Simulation summary

Electrons as charge carriers in In3GaP4 (P-43m, no. 215) was studied in HSE06+SOC, where its Seebeck coefficient at 600 K (doping 1e+18 per cm³) equals -301 μV/K, its Seebeck coefficient at 600 K (doping 1e+19 per cm³) equals -139 μV/K and its Seebeck coefficient at 600 K (doping 1e+20 per cm³) equals -71 μV/K.

Within HSE06+SOC, holes in Bi2OSe2 (Cmc21) is found to have a highest power factor over relaxation time (300 K) of 6.5 ×10¹⁰ W/(m K² s), a highest power factor over relaxation time (600 K) of 19 ×10¹⁰ W/(m K² s) and a highest power factor over relaxation time (900 K) of 33 ×10¹⁰ W/(m K² s).

Within r2SCAN, Ag4Bi2O5 (Pnna, no. 52) is found to have a static permittivity of 15.1.

Within r2SCAN, BiRh3O6 (Cmmm, no. 65) (300 K) is found to have a median free path (heat carriers) of 140 nm, a median speed (heat carriers) of 2.7 km/s and a median lifetime (heat carriers) of 41 ps.

Positive charge carriers (holes) in MgZnSi2As4 (I-4, no. 82) was studied in r2SCAN+SOC, where its Seebeck coefficient at 600 K (doping 1e+18 per cm³) equals 574 μV/K, its Seebeck coefficient at 600 K (doping 1e+19 per cm³) equals 381 μV/K, its Seebeck coefficient at 600 K (doping 1e+20 per cm³) equals 216 μV/K and its Seebeck coefficient at 600 K (doping 1e+21 per cm³) equals 99 μV/K.

Within r2SCAN+U and HSE06, Li6VCl8 (Fm-3m, no. 225) is found to have a static permittivity of 10.3.

P2Te2O9 (Cc, no. 9) was studied in r2SCAN, where its mean linear thermal expansion (1000 K) equals 11.9 ppm/K.

Ba4CoNbO8 (Cmmm) (at 300 K) was studied in r2SCAN+U, where its lattice thermal conductivity (a) equals 4.5 W/(m K), its lattice thermal conductivity (b) equals 3.7 W/(m K) and its lattice thermal conductivity (c) equals 4.5 W/(m K).